First-principles data

Compound & Symmetry & System & Functional & Remark & Surface energy per unit area [J/m²] \\
\hline
B33 HfNi(010) surface & #63 & NM calculation & r2SCAN & - & 1.81 \\
AgZn$_{2}$GaO$_{4}$(101) surface & #121 & - & r2SCAN & may be polar & 1.23 \\
Sc4ZrC4 & I4/m & (101) surface & r2SCAN & - & 1.31 \\
Ag$_{3}$Al$_{2}$V$_{3}$O$_{12}$(100) surface & #230 & - & r2SCAN & - & 0.84 \\
TiPd2Zn & Fm-3m & (331) surface & r2SCAN & - & 1.73 \\
Mg$_{13}$Zn$_{7}$Sb$_{4}$O$_{28}$F$_{4}$(110) surface & #121 & - & r2SCAN & may be polar & 1.45 \\
FeIrSn(111) surface & #216 & - & r2SCAN & - & 1.38 \\
Pd$_{4}$Pt$_{5}$Bi(001) surface & #139 & - & r2SCAN+rVV10 & - & 1.49 \\
Al$_{3}$MoO$_{6}$(11-23) surface & #148 & - & r2SCAN+U & - & 1.95 \\
beta-NaFeO2-type lithium indium diselenide(120) surface & - & - & r2SCAN+rVV10 & - & 0.53 \\
Ta3Co3GaSiAs & C222 & (310) surface, no spin & r2SCAN & may be polar & 2.77 \\
SnSi$_{9}$(301) surface & #82 & - & r2SCAN & may be polar & 1.46 \\